DFT results

the reaction TiF3* → TiF2* + F* on N/Ti-terminated TiN(100) | harmonic transition-state theory on rev-vdW-DF2 (remark: this method missed its lab check on barriers) | log10 of the rate constant of the forward reaction in s⁻¹ at 200 °C: -2.2 | log10 of the rate constant of the forward reaction in s⁻¹ at 300 °C: 0.4 | log10 of the rate constant of the forward reaction in s⁻¹ at 400 °C: 2.2 | log10 of the backward rate constant in site⁻¹ s⁻¹ at 300 °C and unit coverages: 5.0
SiH₃OC(CF₃)(CHC(CF₃)(O))* → SiH₂OC(CF₃)(CHC(CF₃)(O))* + H* on Ir(111) | harmonic transition-state theory on RPBE//rev-vdW-DF2 (remark: the path may rise further; it probably has a faster way to split; only an estimate, as no saddle converged; the reactant is unbound in this method, so this means little) | log10 of the rate constant of the forward reaction in s⁻¹ at 200 °C: 9.0 | log10 of the rate constant of the forward reaction in s⁻¹ at 300 °C: 9.7 | log10 of the rate constant of the forward reaction in s⁻¹ at 400 °C: 10.1
reaction Rh(acac)(cod)* → Rh(cod)* + acac* on Rh(111) precovered with 3.8 NH per nm², 1.57 nm² cell, acac: acetylacetonate, cod: 1,5-cyclooctadiene | harmonic transition-state theory on r2SCAN+rVV10//rev-vdW-DF2 (remark: the same calculation in rev-vdW-DF2 missed its lab check on clean surfaces' barriers; DFT didn't follow the whole path; the slab's lower magnetic state isn't used; may be too fast, as any rise to the separated fragments isn't counted) | log10 of the rate constant of the forward reaction in s⁻¹ at 200 °C: 9.1 | log10 of the rate constant of the forward reaction in s⁻¹ at 300 °C: 9.9 | log10 of the rate constant of the forward reaction in s⁻¹ at 400 °C: 10.4
surface decomposition of Al(CH₃)₃Cl* to Al(CH₃)₃* + Cl* on the Al termination of Al₃Ta(110) | harmonic transition-state theory on r2SCAN+rVV10//rev-vdW-DF2 (remark: the same calculation in rev-vdW-DF2 missed its lab check on barriers; only an estimate, as no saddle converged) | log10 of the rate constant of the forward reaction in s⁻¹ at 200 °C: 9.2 | log10 of the rate constant of the forward reaction in s⁻¹ at 300 °C: 10.0 | log10 of the rate constant of the forward reaction in s⁻¹ at 400 °C: 10.5 | log10 of the backward rate constant in site⁻¹ s⁻¹ at 300 °C and unit coverages: 6.4
the reaction CHCCHCHC* → CCHCHC* + CH* on Ru(10-11) | harmonic transition-state theory on optB88-vdW//rev-vdW-DF2 (remark: the same calculation in rev-vdW-DF2 missed its lab check on barriers) | log10 of the rate constant of the forward reaction in s⁻¹ at 200 °C: 6.3 | log10 of the rate constant of the forward reaction in s⁻¹ at 300 °C: 7.5 | log10 of the rate constant of the forward reaction in s⁻¹ at 400 °C: 8.3 | log10 of the backward rate constant in site⁻¹ s⁻¹ at 300 °C and unit coverages: -1.0
CH₂ + O → CH + OH reaction with all species adsorbed on Mo(321) | harmonic transition-state theory on RPBE//rev-vdW-DF2 | log10(k_f/s⁻¹) at 200 °C, per site at unit coverages: 3.0 | log10(k_f/s⁻¹) at 300 °C, per site at unit coverages: 4.7 | log10(k_f/s⁻¹) at 400 °C, per site at unit coverages: 5.9 | log10 of the backward rate constant in site⁻¹ s⁻¹ at 300 °C and unit coverages: 5.4
the reaction SiCl* → Cl* + Si* on Si-terminated tetragonal MoSi2(112) precovered with 4.8 Si per nm², 1.24 nm² cell | harmonic transition-state theory on r2SCAN+rVV10//rev-vdW-DF2 (remark: the same calculation in rev-vdW-DF2 missed its lab check on clean surfaces' barriers; the barrier may be far too high, as the path may not begin at the reactant's lowest pose; the surface itself rearranges; a lower path, on which other bonds change too, may exist) | log10 of the rate constant of the forward reaction in s⁻¹ at 200 °C: -0.3 | log10 of the rate constant of the forward reaction in s⁻¹ at 300 °C: 2.0 | log10 of the rate constant of the forward reaction in s⁻¹ at 400 °C: 3.6
reaction Mo((CH3)3CNH)((CH3)3CN)(NH3)* → Mo((CH3)3CN)(NH3)* + (CH3)3CNH* on Mo/N-terminated β-Mo2N(001) | harmonic transition-state theory on rev-vdW-DF2 (remark: this method missed its lab check on barriers; the program warned about an electronic state) | log10 of the rate constant of the forward reaction in s⁻¹ at 200 °C: 1.1 | log10 of the rate constant of the forward reaction in s⁻¹ at 300 °C: 3.2 | log10 of the rate constant of the forward reaction in s⁻¹ at 400 °C: 4.7 | log10 of the backward rate constant in site⁻¹ s⁻¹ at 300 °C and unit coverages: 9.3